First-principles data

hydroxylated monoclinic HfO$_2$(001), with 7.6 bridging OH per nm², reaction O-H* + O-Sn(NMe2)3* → (O)2Sn(NMe2)2* + HNMe2 (later ligand exchange; following O-H* + Sn(NMe2)4 → O-Sn(NMe2)3* + HNMe2; the grafted Sn is bonded to two O and one OH of the surface), 1.06 nm² supercell by r2SCAN+rVV10 (remark: charges from the smooth valence density) => Bader charge on the reacting O atom in the transition state -1.35 e, Bader charge on the reacting H atom in the transition state 0.61 e, Bader charge on the reacting Sn atom in the transition state 2.32 e, Bader charge on the reacting N atom in the transition state -1.25 e
dried amorphous SiO2, with strained, exposed Si and 1.4 free OH per nm², reaction O-H* + InMe3 → O-InMe2* + CH4 (first ligand exchange), 1.45 nm² supercell by r2SCAN+rVV10 (remark: one patch of a glass that a learned potential made; charges from the smooth valence density) => Bader charge on the reacting O atom in the transition state -1.49 e, Bader charge on the reacting H atom in the transition state 0.52 e, Bader charge on the reacting In atom in the transition state 1.34 e, Bader charge on the reacting C atom in the transition state -0.41 e
anatase TiO$_2$(001) without adsorbates, etch step *TiF2 + HF(g) → *TiF2-F + H (on 1 F) (HF splitting its H-F bond; once the site has reacted with 2 HF), 1.28 nm² surface cell by r2SCAN+rVV10 (remark: the saddle may be that of another motion; the surface is metastable, as it has a lower form) => Bader charge of the reacting O atom at the transition state -1.14 e, Bader charge of the reacting Ti atom at the transition state 2.37 e, Bader charge of the reacting F atom at the transition state -0.78 e, Bader charge of the reacting H atom at the transition state 0.74 e
clean a-Al$_2$O$_3$ surface, etch step *Al + *OH + HCl(g) → *Al-Cl + H2O(g) (HCl turning OH into H2O; once the site has reacted with 1 HCl), at a site with one Al that starts bonded to O at 1.78, O at 1.79, O at 1.86, O at 1.89 and O at 1.90 Å, 1.11 nm² cell by r2SCAN+rVV10 (remark: one patch of a glass that a learned potential made; charges from the smooth valence density) => Bader charge of the reacting O atom at the transition state -1.43 e, Bader charge of the reacting Cl atom at the transition state -0.64 e, Bader charge of the reacting H atom at the transition state 0.54 e